Crystal & Space group & Functional & Result \\
\hline
Ti$_2$Ga$_3$ & P4/m & r²SCAN & shear modulus 79 GPa; Young's modulus 194 GPa \\
EuPbBi$_2$ & P4/mmm & r²SCAN+rVV10 & net moment 0.0 μB per atom \\